When bulk Ga0.5In0.5P (alloy, F-43m) is measured, the band gap is 1.85 eV (direct). With PBE0@PBE, we obtain for the (110) surface of InGaP2 (Pmn21) (10.7 Å film) a calculated min. direct gap of 2.539 eV.
Calculations on the (110) gallium antimonide surface (10.8 Å film) with DFT-LDA (remark: doubtful: it includes the strain energy of another functional's geometry) yield a γ_surf of 0.7 J/m2.
With BLYP, we obtain for NiCoV2Si2 (P-4m2) a net magnetic moment μ of 0.1 μB per atom.
Experimentally, HfO2 (phase not stated) has a smallest direct gap of 5.9 eV. Calculations on HfO2 (Pca21) with DFT (PBE) yield a calculated min. direct gap of 4.511 eV.
Calculations on the (110) xenotime-type lutetium phosphate surface (4.8 Å film) with DFT (PBEsol) yield a valence band maximum below the vacuum level of 7.5 eV.
With DFT (PBE), we obtain for AlSc2Li3As3I3 (P31m) a formation energy from the elements of -0.9 eV/atom.
Calculations on SnTaSe2S2 (Pm) with optB88-vdW (remark: doubtful: it includes the strain energy of another functional's geometry) yield a formation energy from the elements of -0.7 eV/atom.
With r2SCAN meta-GGA, we obtain for a gallium dopant on a tin site in SnNbS4 (P-3m1) (1 in 4) a density of states N(E) averaged over approximately EF ± 0.4 eV of 0.440 states/eV per atom.
With PET-OMAD-S (machine-learned potential), we obtain for a neutral platinum-on-aluminum antisite defect in AlPt3 (I4/mcm) (32-atom cell, Pt-rich) (remark: doubtful) a formation energy E_f of 0.4 eV.
Calculations on neutral oxygen at an interstitial site in Al7SrBaGe (P4mm) (30-atom cell, from the pure elements) with DFT (PBE) yield a formation energy E_f of -4.1 eV.
Calculations on a neutral In-on-Ga antisite in InGaS2 (P-6m2) (32-atom cell, from the pure elements) with DFT-LDA (remark: doubtful: it includes the strain energy of another functional's geometry) yield a formation energy E_f of 0.2 eV.
Calculations on the (110) surface of PbSnTe2 (P4/mmm) (12.7 Å film) with DFT-LDA (remark: doubtful: it includes the strain energy of another functional's geometry) yield a γ_surf of 0.3 J/m2.